r2SCAN+rVV10 gives polar orthorhombic (Pca21) Hf0.5Zr0.5O2 with Sc on 12.5% of the cation sites and compensating vacancies on 3.12% of the O sites ((001) film at 0% biaxial strain, one quasi-random Hf14Zr14Sc4O62 cell, single domain, axis 1 the long one and 3 along the polarization as counted from fluorite) (remark: not checked against measurements) an elastic stiffness C11 of 332 GPa, an elastic stiffness C22 of 397 GPa, an elastic stiffness C33 of 408 GPa, an elastic stiffness C23 of 135 GPa, an elastic stiffness C13 of 109 GPa and an elastic stiffness C12 of 145 GPa. r2SCAN+rVV10 gives wurtzite Al0.67Sc0.33N with 8.33% La on the cation sublattice ((0001) film, ε_xx = ε_yy = -3%, single SQS cell (Al28Sc16La4N48), single ferroelectric domain) (remark: not checked against measurements) an elastic stiffness C11 of 269 GPa, an elastic stiffness C12 of 152 GPa, an elastic stiffness C13 of 121 GPa, an elastic stiffness C33 of 259 GPa and an elastic stiffness C44 of 61 GPa. PBEsol predicts that ZrO2 in the polar orthorhombic phase (space group Pca2_1, No. 29) with uncompensated V_O on 3.12% of O sites (single-domain (001)-oriented film, +2% biaxial strain, Zr32O62 supercell, axis 1 along the long axis, axis 3 along the polarization referenced to fluorite) (remark: not checked against measurements) has an elastic stiffness C11 of 271 GPa, an elastic stiffness C22 of 334 GPa, an elastic stiffness C33 of 290 GPa, an elastic stiffness C23 of 98 GPa, an elastic stiffness C13 of 76 GPa and an elastic stiffness C12 of 90 GPa. LDA predicts that wurtzite AlN with 8.33% Ga on the cation sublattice (single-domain, fully relaxed Al44Ga4N48 supercell, one special quasi-random structure) (remark: not checked against measurements) has an elastic stiffness C11 of 393 GPa, an elastic stiffness C12 of 143 GPa, an elastic stiffness C13 of 111 GPa, an elastic stiffness C33 of 378 GPa and an elastic stiffness C44 of 113 GPa.